Simulation summary

formula & system & method & remark & net Si atom uptake per ALD cycle at 200 °C [atoms/nm²] & net Ti atom uptake per ALD cycle at 200 °C [atoms/nm²] \\
\hline
thermal ALD of TiSi2 on Si-terminated C49-TiSi2(021) (axes a < c < b) from TiF4, then SiHCl3, then H2 & doses: 10 Pa for 2 s then 100 Pa for 10 s then 100 Pa for 10 s, with 5 s purges & a mean-field microkinetic model on optB88-vdW//rev-vdW-DF2 (worse than guessing on published processes) & this model missed its lab check; some by-products' volatility is assumed; self-limited growth, off the film's composition & 0.23 & 0.19 \\